Task: estimate the transition-state theory on optB88-vdW//r2SCAN+rVV10 result for MoCl5 adsorbed on a full inhibitor layer of butanoic acid (bound by nPrCOOH → C4H7O* + O* + ½ H2; 4.0 per nm²), less one molecule per cell, on W(110) (clean surface) (1.48 nm² of surface per supercell) (remark: not checked against measurements; with estimated vibrations).
Answer: Arrhenius activation energy of molecular desorption (400 °C) 2.76 eV, log10 of the rate constant of molecular desorption in s⁻¹ (250 °C) -7.9, log10 of the rate constant of molecular desorption in s⁻¹ (400 °C) -2.0 and log10 of the rate constant of molecular desorption in s⁻¹ (550 °C) 1.8

Task: estimate the transition-state theory on ωB97M-V//r2SCAN+rVV10 result for tris(acetylacetonato)iridium adsorbed on a full inhibitor layer of (dimethylamino)trimethylsilane (bound by SiMe3(NMe2) + H* → SiC3H9* + C2H7N; 2.8 per nm²) on amorphous SiO2 with 4.1 OH/nm² (1.45 nm² of surface per supercell) (remark: not checked against measurements; crowded by its periodic images; one patch of a glass that a learned potential made; the slab has a lower form; with estimated vibrations).
Answer: Arrhenius activation energy of molecular desorption (250 °C) 0.89 eV, log10 of the rate constant of molecular desorption in s⁻¹ (150 °C) 8.2, log10 of the rate constant of molecular desorption in s⁻¹ (250 °C) 10.3 and log10 of the rate constant of molecular desorption in s⁻¹ (350 °C) 11.7

Task: estimate the transition-state theory on optB88-vdW//r2SCAN+rVV10 result for tricarbonyl(trimethylenemethane)ruthenium adsorbed on a full inhibitor layer of butyltrihydroxysilane (bound by Si(nBu)(OH)3 → SiC4H11O3* + ½ H2; 5.6 per nm²), less one molecule per cell, on bare TiN(100) surface (1.78 nm² of surface per supercell) (remark: not checked against measurements; with estimated vibrations).
Answer: Arrhenius activation energy of molecular desorption (250 °C) 0.74 eV, log10 of the rate constant of molecular desorption in s⁻¹ (150 °C) 8.8, log10 of the rate constant of molecular desorption in s⁻¹ (250 °C) 10.5 and log10 of the rate constant of molecular desorption in s⁻¹ (350 °C) 11.6

Task: estimate the transition-state theory on rev-vdW-DF2//r2SCAN+rVV10 result for HfI4 adsorbed on a full inhibitor layer of acetic acid (bound by AcOH + NH2* → C2H3O2* + NH3; 4.3 per nm²) on amorphous Si3N4 with 4.3 NH2 and 4.3 NH per nm² (1.16 nm² cell) (remark: not checked against measurements; one patch of a glass that a learned potential made; the slab has a lower form; with estimated vibrations).
Answer: Arrhenius activation energy of molecular desorption (250 °C) 1.08 eV, log10 of the rate constant of molecular desorption in s⁻¹ (150 °C) 6.3, log10 of the rate constant of molecular desorption in s⁻¹ (250 °C) 8.8 and log10 of the rate constant of molecular desorption in s⁻¹ (350 °C) 10.5

Task: estimate the transition-state theory on rev-vdW-DF2//r2SCAN+rVV10 result for triethylaluminium adsorbed on a full inhibitor layer of (dimethylamino)trimethylsilane (bound by SiMe3(NMe2) → SiC5H14N* + ½ H2; 2.0 per nm²) on Mo(110) (clean surface) (1.54 nm² of surface per supercell) (remark: not checked against measurements; the inhibitors move aside, over an unknown barrier; with estimated vibrations).
Answer: Arrhenius activation energy of molecular desorption (250 °C) 1.19 eV, log10 of the rate constant of molecular desorption in s⁻¹ (150 °C) 5.7, log10 of the rate constant of molecular desorption in s⁻¹ (250 °C) 8.5 and log10 of the rate constant of molecular desorption in s⁻¹ (350 °C) 10.3

Q: What does transition-state theory on rev-vdW-DF2//r2SCAN+rVV10 give for (cyclopentadienyl)tris(dimethylamido)hafnium adsorbed on a full inhibitor layer of 2,2,6,6-tetramethyl-3,5-heptanedione (enol) (bound by Hthd → C11H19O2* + ½ H2; 1.3 per nm²) on Cu(111) (clean surface) (1.48 nm² of surface per supercell) (remark: not checked against measurements; the inhibitors move aside, over an unknown barrier; with estimated vibrations)?
A: The Arrhenius activation energy of molecular desorption (250 °C) is 0.67 eV, the log10 of the rate constant of molecular desorption in s⁻¹ (150 °C) is 11.1 and the log10 of the rate constant of molecular desorption in s⁻¹ (250 °C) is 12.6.

Q: What does transition-state theory on optB88-vdW//r2SCAN+rVV10 give for MoCl5 adsorbed on H-terminated Ru(0001) with one H atom in every fcc hollow (1.01 nm² of surface per supercell) (remark: not checked against measurements; another reaction may be faster; crowded by its periodic images; the adsorbed molecule is an ion)?
A: The Arrhenius activation energy of molecular desorption (250 °C) is 0.67 eV, the log10 of the rate constant of molecular desorption in s⁻¹ (150 °C) is 8.7, the log10 of the rate constant of molecular desorption in s⁻¹ (250 °C) is 10.3, the log10 of the rate constant of molecular desorption in s⁻¹ (350 °C) is 11.3 and the log10 of the rate constant of molecular desorption in s⁻¹ (450 °C) is 12.0.

Task: estimate the transition-state theory on optB88-vdW//r2SCAN+rVV10 result for butanal adsorbed on amorphous Al2O3 with 7.2 OH/nm² (1.11 nm² of surface per supercell) (remark: not checked against measurements; includes a surface proton's move; one patch of a glass that a learned potential made; the slab has a lower form).
Answer: Arrhenius activation energy of molecular desorption (250 °C) 1.06 eV, log10 of the rate constant of molecular desorption in s⁻¹ (150 °C) 5.3, log10 of the rate constant of molecular desorption in s⁻¹ (250 °C) 7.8, log10 of the rate constant of molecular desorption in s⁻¹ (350 °C) 9.4 and log10 of the rate constant of molecular desorption in s⁻¹ (450 °C) 10.5

Q: What does transition-state theory on r2SCAN+rVV10 give for MoCl5 adsorbed on a full inhibitor layer of acetylacetone (enol) (bound by Hacac + OH* → C5H7O2* + H2O; 3.1 per nm²) on amorphous Ta2O5 with 4.7 OH/nm² (1.27 nm² of surface per supercell) (remark: not checked against measurements; one patch of a glass that a learned potential made; the slab has a lower form; with estimated vibrations)?
A: The Arrhenius activation energy of molecular desorption (400 °C) is 0.94 eV, the log10 of the prefactor of molecular desorption in s⁻¹ (400 °C) is 16.9, the log10 of the rate constant of molecular desorption in s⁻¹ (250 °C) is 7.8, the log10 of the rate constant of molecular desorption in s⁻¹ (400 °C) is 9.9 and the log10 of the rate constant of molecular desorption in s⁻¹ (550 °C) is 11.1.

Q: What does transition-state theory on ωB97M-V//r2SCAN+rVV10 give for butanal adsorbed on amorphous HfO2 with 6.7 OH/nm² (1.19 nm² of surface per supercell) (remark: not checked against measurements; one patch of a glass that a learned potential made)?
A: The Arrhenius activation energy of molecular desorption (250 °C) is 1.17 eV, the log10 of the rate constant of molecular desorption in s⁻¹ (150 °C) is 3.9, the log10 of the rate constant of molecular desorption in s⁻¹ (250 °C) is 6.5, the log10 of the rate constant of molecular desorption in s⁻¹ (350 °C) is 8.3 and the log10 of the rate constant of molecular desorption in s⁻¹ (450 °C) is 9.6.

Q: What does transition-state theory on optB88-vdW//r2SCAN+rVV10 give for (benzene)(1,3-cyclohexadiene)ruthenium adsorbed on AlN(0001) with three NH2 and one NH3 per four surface Al atoms (1.00 nm² of surface per supercell) (remark: not checked against measurements; the polar slab has an unscreened field)?
A: The Arrhenius activation energy of molecular desorption (250 °C) is 0.64 eV, the log10 of the rate constant of molecular desorption in s⁻¹ (150 °C) is 9.6, the log10 of the rate constant of molecular desorption in s⁻¹ (250 °C) is 11.1, the log10 of the rate constant of molecular desorption in s⁻¹ (350 °C) is 12.1 and the log10 of the rate constant of molecular desorption in s⁻¹ (450 °C) is 12.8.

Q: What does transition-state theory on optB88-vdW//r2SCAN+rVV10 give for tetrakis(dimethylamido)hafnium adsorbed on a full inhibitor layer of butanethiol (bound by BuSH + OH* → C4H9S* + H2O; 3.0 per nm²), less one molecule per cell, on hydroxylated monoclinic ZrO2(-111), with 4.5 bridging OH per nm² (1.33 nm² cell) (remark: not checked against measurements; with estimated vibrations)?
A: The Arrhenius activation energy of molecular desorption (250 °C) is 1.44 eV, the log10 of the rate constant of molecular desorption in s⁻¹ (150 °C) is 7.9 and the log10 of the rate constant of molecular desorption in s⁻¹ (250 °C) is 11.2.